Simulation summary

rock-salt MgO, substitutional Co on the Mg site (CoMg), in its lowest form at each charge by DFT-HSE06 (remark: the spin is unsure; not checked against measurements) -> V_rel (q = +1, EF = VBM) -3.7 Å^3, relaxation volume at charge +1, Fermi level at the bottom of the conduction band 6.6 Å^3, change in formation energy per unit tensile biaxial strain in the (001) plane for charge state +1 with the Fermi level at the valence band maximum 53 meV/%, formation energy change per unit tensile strain under [110] uniaxial stress, q = +1, EF at the valence band maximum 25 meV/%
baddeleyite-type HfO₂, substitutional Co on the Hf site (CoHf), charge +2, spin 3/2, about C1 symmetry, nucleus: O with 1 Co at 1.90 Å and 3 Hf at 2.17 to 2.29 Å, 1.9 Å from the atom with the most spin by DFT-HSE06 (remark: a lower, rearranged state exists; the ground state is unsure) -> oxygen-17 hyperfine interaction tensor eigenvalue closest to zero -0.48 MHz, ¹⁷O principal hyperfine coupling constant (middle by magnitude) -0.77 MHz, ¹⁷O A-tensor eigenvalue of largest magnitude 10.1 MHz, core correction A1c to the ¹⁷O Fermi-contact hyperfine coupling -3.40 MHz
amorphous SiO2 of low density, one HCl molecule, at one cell's bottleneck, in a ring of 8 Si and 8 O atoms, centred 2.79 Å from the nearest atom of the undisturbed glass, closest contact H to O 1.77 Å, at the transition state by r2SCAN+rVV10 (remark: the glass is a bond-switching model; the top is approximate, as no saddle converged) -> QTAIM charge of the molecule -0.02 e, bond length of the molecule 1.293 Å, largest atomic displacement u_max (glass atoms only) 0.21 Å, strain energy E_strain of the host glass 0.10 eV
gas-phase electron-impact dissociative ionization AgBr + e⁻ → Ag⁺ + Br + 2e⁻ by CCSD(T)//ωB97X-D3(BJ) (remark: not checked against measurements; includes a large, rough spin-orbit shift) -> thermochemical threshold at 0 K 10.31 eV
Ru(c-C(CHCH₃)CHCHCHCHCH)* → Ru* + c-C(CHCH₃)CHCHCHCHCH* on Ru(101̄1) by rev-vdW-DF2 (remark: this method missed its lab check; close to its periodic image, so may depend on the cell's size) -> intrinsic activation energy of the surface step, from the adsorbed reactant 1.11 eV
extra rubidium atom in fluorosilicate glass (SiOF) with F content of 7%, charge +1, Fermi level at mid-gap, mean over cells' lowest sites by r2SCAN+rVV10 on r2SCAN geometries (remark: not checked against measurements; the glass is a bond-switching model) -> insertion energy relative to bulk Rb -2.88 eV, incorporation energy relative to an isolated Rb atom -3.71 eV
bare Ir(111) surface, reaction Cl* + AlMe2* → AlMe2Cl (ligand's removal by a reducing agent's fragment; following AlMe2Cl → AlMe2* + Cl*; the grafted Al is bonded to three Ir of the surface), 1.02 nm² cell by r2SCAN+rVV10 (remark: not checked against measurements) -> reaction energy including product desorption 2.35 eV, surface reaction energy excluding product desorption -0.06 eV, desorption energy E_des (gaseous product) 2.41 eV
dissociation of adsorbed AlH₂Cl into AlH₂* and Cl* on Al-terminated θ-CuAl₂(001) by harmonic transition-state theory on r2SCAN+rVV10//rev-vdW-DF2 (remark: the same calculation in rev-vdW-DF2 missed its lab check on barriers) -> log10(kf/s⁻¹) at 200 °C 7.9, log10(kf/s⁻¹) at 300 °C 8.7, log10(kf/s⁻¹) at 400 °C 9.4, base-10 logarithm of the per-site reverse rate constant in s⁻¹ at 300 °C and unit coverages 10.1, log10 γ at 300 °C, γ = reaction probability per gas-surface collision 0.0
CF₂O(ads) → CFO(ads) + F(ads) on the Rh(211) surface by rev-vdW-DF2 -> dTS(C-F), breaking bond 1.64 Å, ν‡ (magnitude of the imaginary frequency, fixed slab) 207 cm-1, net QTAIM charge on the adsorbate in the transition state -0.72 e, ZPE difference between transition state and initial state -0.04 eV
amorphous In-Ga-Zn-O (In:Ga:Zn = 2:1:3), In atom (bonded to 6 O; 3.93 Å from the defect) at an O vacancy holding one H (charge -1; as H on metal; the missing O was bonded to 1 In, 1 Ga and 2 Zn; nearest metals In at 1.9 Å, Ga at 1.9 Å, Zn at 2.4 Å, Zn at 2.4 Å and Zn at 3.4 Å) by DFT-r2SCAN (remark: not checked against measurements; a learned potential made the glass; it may ionize in a larger cell; metals trap two of the electrons, and in HSE06 such forms are almost never as stable as charge +1; without the cell's charged background, about 0.2 eV higher per unit of positive charge; with the core hole its sign may differ) -> ΔEB(In 1s, initial state) with respect to the pristine-film In average 0.64 eV, initial-state chemical shift of the In 1s XPS binding energy from the same atom's defect-free value 0.21 eV
gas-phase protolysis Ni(CH2CHCH2)Cp + HCl → NiCpCl + CH3CHCH2 by transition-state theory with Eckart tunneling on PW6B95-D3(BJ)//ωB97X-D3(BJ) (remark: the same calculation in ωB97M-V missed its lab check on rates; needs a change of spin, so may be far slower) -> log10 of the high-pressure rate constant k∞ (cm³ molecule⁻¹ s⁻¹) on the triplet potential energy surface at T = 100 °C -21.7, log10 of the high-pressure rate constant k∞ (cm³ molecule⁻¹ s⁻¹) on the triplet potential energy surface at T = 200 °C -19.5, log10 of the high-pressure rate constant k∞ (cm³ molecule⁻¹ s⁻¹) on the triplet potential energy surface at T = 300 °C -18.1, log10 of the high-pressure rate constant k∞ (cm³ molecule⁻¹ s⁻¹) on the triplet potential energy surface at T = 400 °C -17.1
amorphous In-Ga oxide (In:Ga = 3:1), O atom (bonded to 3 In; 2.93 Å from the defect) at an O vacancy holding one H (charge +1; as H on metal; the missing O was bonded to 4 In; nearest metals In at 2.1 Å, In at 2.2 Å, In at 2.3 Å, In at 3.0 Å and Ga at 3.3 Å) by HSE06 on r2SCAN geometries (remark: such values missed their lab check; a learned potential made the glass) -> ¹⁷O NMR quadrupolar coupling parameter C_Q 5.12 MHz
amorphous-phase Ta₂O₅, reaction Ta-O + HF → Ta-F + H-O of one molecule with one Ta-O bond, at one 2.07 Å bond picked as typical, with the attacked Ta bonded to 6 O, and the leaving O to 3 Ta at angles of 106° and 106° to the bond by r2SCAN+rVV10 (remark: a learned potential made the glass; other bonds change too; the attacked bond doesn't fully break) -> ΔZPE of reaction (vs. free molecule + bare glass) 0.12 eV
amorphous Si₄₄N₆₂H₂₆ (a model of SiN:H at 20 at.% H concentration), one CH4 molecule, at one cell's bottleneck, in a ring of 6 Si and 6 N atoms, centred 0.89 Å from the nearest atom of the undisturbed glass, closest contact H to N 1.86 Å, at the transition state by r2SCAN+rVV10 (remark: the glass is a bond-switching model) -> 13th highest harmonic frequency of the guest (host atoms fixed) 450 cm-1, 14th highest harmonic frequency of the guest (host atoms fixed) 350 cm-1
monolayer H-MoTe2 on a polar monolayer of α-In2Se3-type Ga2S3, 1×1 on 1×1 cells, the polar layer strained to fit, the polar layer's dipole towards H-MoTe2, which lies on its fourfold side by rev-vdW-DF2 with spin-orbit coupling (remark: not checked against measurements) -> energy of the valence band top at K measured from the vacuum level above -4.968 eV, share of the VBM partial charge density in layer 1 from the bottom 0.00 %, share of the VBM partial charge density in layer 2 from the bottom 100 %, K-point conduction-band minimum (CBM) measured from the upper-surface vacuum level -3.945 eV, CBM weight on layer 1 from the bottom 0.00 %, CBM weight on layer 2 from the bottom 100 %
AlN(101̄0) with all top-layer Al and N atoms singly terminated by OH and H, respectively, etch step *Al + *OH + HCl(g) → *Al-Cl + H2O(g) (HCl turning OH into H2O), 0.93 nm² cell by r2SCAN+rVV10 (remark: the saddle covers only a later part of the step; the surface is metastable, as it has a lower form) -> Δμ⊥ per cell (initial surface → TS, outward positive) 0.01 e Å
arsenic on the nitrogen site in freestanding monolayer h-BN by DFT-HSE06 (remark: such values missed their lab check) -> (+/0) CTL above the VBM -0.61 eV, absolute (+1/0) transition level (vacuum level = 0) -7.18 eV, (0/-) CTL above the VBM 5.83 eV, absolute (0/-1) transition level (vacuum level = 0) -0.74 eV
gaseous SiF(NH3), name: amminefluorosilicon by ωB97X-D3(BJ) -> Hirshfeld charge on Si -0.06 e, Hirshfeld charge on F -0.26 e, stockholder (Hirshfeld) charge on the ammine group 0.32 e, integrated spin density on the Si atom (Hirshfeld partitioning) 0.86, integrated spin density on the F atom (Hirshfeld partitioning) 0.07, spin population on the ammine ligand from Hirshfeld analysis 0.07
Al₃Ti (space group I4/mmm, #139), substitutional Ni on the Al site (NiAl), the 2b Al site, D022 structure by r2SCAN + defect scattering theory (remark: not checked against measurements; it's magnetic in only some functionals) -> average residual resistivity per at.% over crystal directions, dilute limit 18.9 μΩ cm per at.%, residual resistivity increase per at.% of defects along [100], dilute limit 17.3 μΩ cm per at.%, out-of-plane (c-axis) residual resistivity per at.%, dilute limit 22.0 μΩ cm per at.%
the transition state of the gas-phase ligand exchange SiF4 + Si2H6 → SiHF3 + SiH3SiH2F, singlet path by ωB97X-D3(BJ) -> breaking Si–F bond length 1.78 Å, MBO of the breaking Si–F bond 0.69, breaking Si–H bond length 1.69 Å, MBO of the breaking Si–H bond 0.44, r(Si–H) for the bond being formed 1.60 Å, Mayer bond order between the bond-forming Si and H atoms 0.52
adsorbed ruthenium cluster of 5 atoms on clean TiC(100), unreacted with the surface by DFT-PBEsol (remark: the same calculation in r2SCAN+rVV10 missed its lab check) -> energy of the heaped or upright form less the flat-lying form 0.64 eV
single Ru adatom on Si(100)-(2×1), with one OH and one H on each dimer, and every OH on the same side of the row, including any reaction with the surface by HSE06+D3(BJ)//r2SCAN+rVV10 (remark: the same calculation in r2SCAN+rVV10 missed its lab check; an atom lies within the surface; it reacts with the surface, and a lower structure may well be missing; the program warned about an electronic state) -> Eb = E_slab + E_atom − E_slab+atom 4.43 eV
free-standing (010) slab of polar orthorhombic (Pca21) ZrO₂ with 4 cation layers, polar axis c, with 2 × (O replaced by 2 F) on each face per 27 Å² cell by r2SCAN on r2SCAN+rVV10 geometries (remark: not checked against measurements; it may have no barrier to the lower form; only metastable) -> γ_surf (mean of both faces, relative to the crystal and free HF and H2O at 0 K) -1.12 J m-2, relative energy (references: monoclinic P21/c bulk, free HF and free H₂O, 0 K) -420.8 meV per cation, oxygen-to-fluorine substitution energy of the bare film per O replaced by 2 F (reactant HF, byproduct H₂O, negative if favorable) -2.485 eV, magnitude of the vacuum potential step across the slab 1.77 eV
the aqueous cleavage of the Si-Si bond of SiH2F-SiH3 (a cluster model of silicon) by HF, 3 further explicit waters, etchant at 1 mol/L, associative path by DLPNO-CCSD(T)/CBS//B3LYP-D4 plus ωB97M-V/SMD solvation (remark: this method missed its lab check) -> largest free energy barrier at 25 °C measured from the reactants or any preceding minimum 94.7 kJ/mol, common logarithm of the transition-state theory (TST) rate per bond per second in 1 molar etchant at 25 °C -3.8